HSE06 on r2SCAN geometries predicts that Ni interstitial in a-HfSiO₄ (charge q = +1, EF − E_VBM = Eg/2, mean of the per-cell minimum-energy sites) (remark: not checked against measurements; a learned potential made the glass) has a solution energy relative to a free Ni atom of -3.28 eV.
optB86b-vdW on r2SCAN geometries gives interstitial Ga in Ni2Si [Pnma] (remark: not checked against measurements; it pushes an atom of Si off its site) a solution energy of Ga relative to bulk Ga of 3.50 eV.
r2SCAN meta-GGA gives Ta on the Al site in AlRh [Pm-3m] (remark: not checked against measurements; may not be converged with the cell's size) a solution energy of Ta relative to bulk Ta and bulk Al of 1.96 eV.
r2SCAN meta-GGA predicts that I bound to the Si vacancy in NiSi [Pnma] (I coordinated by 6 Ni and 3 Si, vacancy formation energy included, I referenced to I2 gas and removed Si to elemental Si) (remark: not checked against measurements) has a solution energy without ZPE correction of 4.17 eV and a ZPE-corrected solution energy of 4.20 eV.
PBEsol on rescaled r2SCAN geometries predicts that Cl trapped at a vacancy of Nb in NbN [P-6m2] (Cl next to 6 N and 8 Nb, including the vacancy's formation, Cl taken from HCl with release of H2, removed Nb referred to the pure element) (remark: not checked against measurements) has a solution energy without ZPE correction of 7.37 eV and a solution energy E_sol with r²SCAN ZPE of 7.37 eV.
optB86b-vdW on r2SCAN geometries gives In on the N site in NZr [Fm-3m] (remark: not checked against measurements) a solution energy of In relative to bulk In and N₂ of 10.28 eV.
DD-PBE0 on r2SCAN geometries gives an extra Mg atom in amorphous Si4O5N2 (charge +2, Fermi level at mid-gap, mean over cells' lowest sites) (remark: not checked against measurements; a learned potential made the glass) a solution energy relative to a free Mg atom of -1.56 eV.
rev-vdW-DF2 on r2SCAN+rVV10 geometries predicts that one HF molecule in amorphous phase of As₂Se₃ (most stable site in a single supercell, center 2.96 Å from the nearest unperturbed host atom, shortest guest–host distance d(H–Se) = 2.20 Å) (remark: not checked against measurements; a learned potential made the glass) has an insertion energy (from the gas phase, negative when bound) of -0.52 eV.